Computed values

We ran GW (G0W0@PBEsol) on B4 magnesium monosulfide and found that its computed smallest direct gap is 5.059 eV.

We ran HSE06@PBE on B2S2Te (I41md) and found that its computed smallest direct gap is 2.719 eV.

We ran DFT (r2SCAN) on diboron trioxide (R-3c) (+3% biaxial strain parallel to (0001), zero out-of-plane strain) and found that its computed smallest direct gap is 5.472 eV.

In the lab, AlAs (zinc blende, F-43m) shows a smallest direct gap of 3.03 eV (300 K). When WZ aluminium arsenide is calculated with GW (G0W0@PBE), the computed smallest direct gap is 2.492 eV.

We ran DFT (r2SCAN) on ordered AgNaCl1.5Br0.5 (Pmm2) and found that its computed smallest direct gap is 2.805 eV.

When ordered Cd0.5Hg0.5Se (P-4m2) is calculated with r2SCANh, the computed smallest direct gap is 0.704 eV.

Experiment gives unstrained Ge2Sb2Te5 (hexagonal, P-3m1) an optical gap of 0.5 eV. We ran PBE0@PBE on hexagonal GST225 (ε_[1-100] = -0.5%, uniaxial) and found that its computed smallest direct gap is 1.013 eV.

We ran hybrid DFT (HSE06) on ordered ZnS0.5Te0.5 (R3m) (ε_[0001] = +1.5%, uniaxial) and found that its computed smallest direct gap is 1.164 eV.